When a sheet of HfSn3S6Se2 is calculated with DFT-PBEsol, the ΔEf is -0.63 eV atom⁻¹.

Measurements on GeO2 (P3221) find a formation enthalpy of -537.6 kJ/mol, or -1.857 eV/atom (hexagonal). When alpha-quartz GeO2 is calculated with DFT-PBE, the ΔEf is -1.59 eV atom⁻¹.

We ran DFT-PBE on trigonal ordered Al0.5Ga1.5NP (P3m1, trigonal) (remark: doubtful: it includes the strain energy of another functional's geometry) and found that its ΔEf is -0.27 eV atom⁻¹.

When cubic RuCoNiAl (F-43m, cubic) is calculated with DFT-PBEsol, the ΔEf is -0.15 eV atom⁻¹.

We ran PBE+D3(BJ) on monoclinic ordered Mg0.2Zn0.8O (Cm, monoclinic) (remark: doubtful: it includes the strain energy of another functional's geometry) and found that its ΔEf is -1.67 eV atom⁻¹.

We ran DFT (LDA) on a sheet of rhombohedral GeSb2Se2Te2 (R3m, rhombohedral) (1 layer) and found that its ΔEf is -0.12 eV atom⁻¹.

Experiment gives NbN (phase not stated) a formation enthalpy of -237.7 kJ/mol (298 K). We ran DFT (LDA) on δ′-NbN and found that its ΔEf is -1.57 eV atom⁻¹.

When monoclinic HfCoNiSi2 (C2/m, monoclinic) is calculated with r2SCAN+rVV10 (remark: doubtful: it includes the strain energy of another functional's geometry), the ΔEf is -0.73 eV atom⁻¹.